Calculated properties

Compound, Symmetry, System, Method, Remark, Result
GeCSi6, Cm, -, DFT-r2SCAN, -, DOS within ~0.4 eV of EF 0.079 states/eV per atom; enthalpy of mixing ΔH_mix from the Cm end members GeSi3 and CSi3 133.4 meV per atom
Pd4SiGe3, P21/m, "Au incorporated on the Pd sublattice (site 2 of 4), x_Au = 6.25%", DFT-r2SCAN, -, DOS within ~0.4 eV of EF 0.279 states/eV per atom
2H-silver, -, "substitutional B atom, 1 out of 36", DFT (LDA), -, DOS within ~0.4 eV of EF 0.282 states/eV per atom
ReMoS2Te2, Imm2, -, DFT-r2SCAN, -, DOS within ~0.4 eV of EF 0.388 states/eV per atom
Mn2BaP2, I4/mmm, "Se incorporated on the P sublattice, 1 out of 10", DFT (LDA), -, DOS within ~0.4 eV of EF 0.847 states/eV per atom; near-EF spin polarization -28.86 %; total spin moment ms of the cell 11.88 Bohr magnetons; largest local magnetic moment (spin contribution) 1.274 Bohr magnetons
cubic Laves phase Al2Lu, -, "Sr incorporated on the Lu sublattice, 1 out of 8", SCAN, -, DOS within ~0.4 eV of EF 0.462 states/eV per atom
Al3NiPt, Cm, "Zn incorporated on the Al sublattice (next to 6 Al, 2 Ni and 3 Pt), -0.5% (11-20) epitaxial strain, dopant fraction 1/18", DFT-PBE, -, DOS within ~0.4 eV of EF 0.253 states/eV per atom
palladium(II) selenide, P63/mmc, -, DFT (LDA), -, DOS within ~0.4 eV of EF 0.542 states/eV per atom
Ta2AsP, Imm2, "Se incorporated on the P sublattice, x_Se = 20%", PBEsol+SOC, "doubtful: the average over energy may be far from the value at the Fermi level itself, and can even change the other way", DOS within ~0.4 eV of EF 0.241 states/eV per atom
Sc3ThAs4, Pm-3m, -, DFT-PBEsol, -, DOS within ~0.4 eV of EF 0.276 states/eV per atom; G_Hill 54.18 GPa; Young's modulus (Voigt–Reuss–Hill average) 136.3 GPa; highest zone-center phonon frequency of the computed cell 252.7 cm^-1; enthalpy of mixing ΔH_mix from the Fm-3m end members ThAs and ScAs 93.17 meV per atom; Hill-averaged Poisson ratio 0.258
L12 YPt3, Pm-3m, "neutral Pt vacancy, 32-atom cell", DFT-PBE, -, DOS within ~0.4 eV of EF 0.562 states/eV per atom
Ta5ZrC6, P-3m1, -, DFT-PBEsol, -, DOS within ~0.4 eV of EF 0.297 states/eV per atom; G_Hill 225.8 GPa; Young's modulus (Voigt–Reuss–Hill average) 550.2 GPa; elastic modulus C11 611.9 GPa; elastic modulus C12 161.2 GPa; elastic modulus C13 202.3 GPa
NbSi2C3, P3m1, "B incorporated on the C sublattice (site 2 of 6), x_B = 16.7%", DFT-PBEsol, -, DOS within ~0.4 eV of EF 0.268 states/eV per atom
α-calcium, -, -, BLYP, -, DOS within ~0.4 eV of EF 1.245 states/eV per atom
VTiW2O8, Immm, "neutral antisite Ti on the W sublattice, cell size N_atoms = 36", DFT-PBE, not the ground state, DOS within ~0.4 eV of EF 0.398 states/eV per atom; near-EF spin polarization 31.89 %; total spin moment ms of the cell 7.628 Bohr magnetons; largest local magnetic moment (spin contribution) 1.520 Bohr magnetons
TaVC2, P4/mmm, "neutral vanadium vacancy, cell size N_atoms = 32", DFT-PBEsol, -, DOS within ~0.4 eV of EF 0.447 states/eV per atom
Y3Pt4, R-3, "In substituting for Pt (site 1 of 3), 1 in 16", DFT-r2SCAN, -, DOS within ~0.4 eV of EF 0.476 states/eV per atom
Nb4Se7Te, P3m1, "Sc incorporated on the Nb sublattice (site 4 of 4), 1 out of 12", GFN1-xTB (tight binding), -, DOS within ~0.4 eV of EF 1.134 states/eV per atom
Mo2TiHfSi4, C2/m, "neutral antisite Ti on the Mo sublattice, cell size N_atoms = 32", DFT-PBEsol, -, DOS within ~0.4 eV of EF 0.450 states/eV per atom
TiRuO4, P-421m, "neutral O vacancy (next to 1 Ru and 2 Ti), 24-atom cell", DFT-r2SCAN, -, DOS within ~0.4 eV of EF 0.410 states/eV per atom
Nb2TaN3, P-62m, -, SCAN, -, DOS within ~0.4 eV of EF 0.083 states/eV per atom
ε-dititanium nitride, P42/mnm, "neutral O interstitial, cell size N_atoms = 24", DFT-PBEsol, -, DOS within ~0.4 eV of EF 0.476 states/eV per atom
cubic ReO3, Pm-3m, "W substituting for Re, 1 in 8", DFT-r2SCAN, "doubtful: the k-mesh, or the interpolation on it, may be too coarse", DOS within ~0.4 eV of EF 0.219 states/eV per atom
TaWMoS6, Cm, -, DFT-r2SCAN, -, DOS within ~0.4 eV of EF 0.263 states/eV per atom
Zr2HfN3, P-3m1, -, DFT-r2SCAN, -, DOS within ~0.4 eV of EF 0.316 states/eV per atom
Pt3S2Se4, P3m1, "Br substituting for Se (site 4 of 4), 3.57% Br", r2SCAN+D3(BJ)-ATM, doubtful: it relaxed to a cell whose proportions differ from the given one's by over 8%, DOS within ~0.4 eV of EF 0.135 states/eV per atom
skutterudite Os4LaP12, -, "As incorporated on the P sublattice, 1 out of 24", TPSS, doubtful, DOS within ~0.4 eV of EF 0.233 states/eV per atom
PtSeTe, P3m1, "P incorporated on the Se sublattice, x_P = 11.1%", rev-vdW-DF2, -, DOS within ~0.4 eV of EF 0.319 states/eV per atom
Mo3W3B2P2, Amm2, -, DFT-PBEsol, -, DOS within ~0.4 eV of EF 0.562 states/eV per atom
B19 TiPt, Pmma, "neutral Ti-on-Pt antisite, 32-atom cell", r2SCAN+SOC, -, DOS within ~0.4 eV of EF 0.862 states/eV per atom
Zr3HfN4, Pm-3m, -, DFT-r2SCAN, -, DOS within ~0.4 eV of EF 0.321 states/eV per atom
Sn6CuAu5, R-3, "neutral Sn vacancy, cell size N_atoms = 24", DFT-PBEsol, -, DOS within ~0.4 eV of EF 0.368 states/eV per atom